First-principles data

DFT-PBEsol predicts that Ca₂Cr₂N₃ in C2/m has a theoretical density of 4.344 g/cm³, a mean distance to the closest neighbouring atom of 2.010 Å, a lattice parameter along the a axis of 10.17 Å, a unit-cell parameter b of 3.186 Å, a cell parameter along the c axis of 5.524 Å and a lattice angle β of the conventional cell of 104.9 °. AM05 gives V₆WFe in Amm2 (+1% (001) biaxial strain, out-of-plane dimension fixed) a N(E) within ~0.2 eV of EF of 1.094 states/eV per atom.